{"formula": "amorphous HfO2 with a surface fluorine density of 6.7 nm⁻²", "case": "C atom (bonded to 3 H and N; one of 2 alike) of intact adsorbed HNMe2, coverage 0.84 per nm²", "xc": "HSE06 ΔSCF on r2SCAN+rVV10 geometries", "remark": "not checked against measurements; one small patch, and a learned potential made the glass; the surface is metastable, as it has a lower form; a bond of the surface opens", "C 1s core-level shift (CLS) vs. C bonded to 3 H and N in gas-phase HNMe2 [eV]": 0.15}
{"formula": "α-cristobalite SiO2(101) surface with 4.9 single silanol groups per nm²", "case": "C atom (in a molecule with no bond to the surface; bonded to 3 H and C; one of 4 alike) of intact adsorbed Pd(acac)2, coverage 0.61 per nm²", "xc": "PBEsol ΔSCF on r2SCAN+rVV10 geometries", "remark": "not checked against measurements", "core-level C 1s binding-energy shift (relative to C bonded to 3 H and C in gaseous Pd(acac)2) [eV]": 0.12}
{"formula": "hydroxyl-covered (0001) face of alpha-Al2O3 bearing 15.3 bridged OH groups per square nanometre", "case": "C atom (in a molecule with no bond to the surface; bonded to 2 H and 2 C; one of 2 alike) of intact adsorbed BuNH2, coverage 0.73 per nm²", "xc": "HSE06 ΔSCF on r2SCAN+rVV10 geometries", "remark": "not checked against measurements", "core-level C 1s binding-energy shift (relative to C bonded to 2 H and 2 C in gaseous BuNH2, a mean over 2 such atoms) [eV]": -0.93}
{"formula": "SiO2 on 4H-SiC(11-20)", "case": "C atom (bonded to 4 Si at 1.85 to 1.94 Å; 2.9 Å from the defect's centre; 0.7 Å into the 4H-SiC from the interface) at an O vacancy (charge 0; 2.2 Å into the amorphous SiO2 from the interface) in a stack", "xc": "HSE06 ΔSCF", "remark": "atoms' shifts narrowly missed their lab check; one small model of the interface", "shift in the carbon 1s core-electron binding energy from its mean inside the pristine 4H-SiC [eV]": 0.14}
{"formula": "H_fcc/Ru(0001) at θ_H = 1", "case": "C atom (in a molecule with no bond to the surface; bonded to N and 2 C) of intact adsorbed aniline, coverage 0.99 per nm²", "xc": "r2SCAN ΔSCF on r2SCAN+rVV10 geometries", "remark": "not checked against measurements; a charge-transfer final state, so the main line may lie higher", "core-level C 1s binding-energy shift (relative to C bonded to N and 2 C in gaseous aniline, after adding the adsorbate-free surface's work function) [eV]": -1.06, "final-state (screening) part of the C 1s shift (relative to C bonded to N and 2 C in gaseous aniline, after adding the adsorbate-free surface's work function) [eV]": -1.85}
{"formula": "clean Cu(100)", "case": "C atom (bonded to H, 2 C and Ru, and to Cu of the surface) of intact adsorbed Ru(EtCp)2, coverage 0.99 per nm²", "xc": "RPBE ΔSCF on r2SCAN+rVV10 geometries", "remark": "not checked against measurements; partly dissociated, with a bond stretched by over 18%", "ΔE_B(C 1s) after adding the work function Φ of the adsorbate-free surface, relative to C bound to H, 2 C and Ru in gaseous (EtCp)2Ru (1.43, 1.43 and 2.18 Å from its non-H neighbors) [eV]": -1.03}
{"formula": "clean W(110)", "case": "C atom (bonded to H and 2 C; one of 2 alike) of intact adsorbed MgCp2, coverage 0.88 per nm²", "xc": "RPBE ΔSCF on r2SCAN+rVV10 geometries", "remark": "not checked against measurements; partly dissociated, with a bond stretched by over 18%", "core-level C 1s binding-energy shift (relative to C bonded to H, 2 C and Mg in gaseous MgCp2, after adding the adsorbate-free surface's work function) [eV]": -0.94}
{"formula": "(110) surface of molybdenum with a 2×1 superstructure of oxygen in threefold hollows at half-monolayer coverage", "case": "C atom (in C4H10N; bonded to 3 H and C; C-C 1.52 Å) of reacted Hf(NEt2)4 (split into C12H30HfN3 (on O) and C4H10N (on Mo)), coverage 0.55 per nm²", "xc": "r2SCAN ΔSCF on r2SCAN+rVV10 geometries", "remark": "not checked against measurements; other products may be lower", "core-level C 1s binding-energy shift (relative to C bonded to 3 H and C in gaseous Hf(NEt2)4, after adding the adsorbate-free surface's work function) [eV]": -0.31, "initial-state part of the C 1s shift (relative to C bonded to 3 H and C in gaseous Hf(NEt2)4, after adding the adsorbate-free surface's work function) [eV]": 1.25, "final-state (screening) part of the C 1s shift (relative to C bonded to 3 H and C in gaseous Hf(NEt2)4, after adding the adsorbate-free surface's work function) [eV]": -1.56}
{"formula": "clean rutile TiO2(110) surface", "case": "C atom (in C3H9Si; bonded to 3 H and Si; C-Si 1.88 Å) of reacted SiMe3Cl (split into C3H9Si (on O) and Cl (on Ti)), coverage 0.87 per nm²", "xc": "HSE06 ΔSCF on r2SCAN+rVV10 geometries", "remark": "not checked against measurements; other products may be lower", "ΔE_B(C 1s) relative to C bound to one Si and 3 H in gaseous (CH3)3SiCl [eV]": -0.56}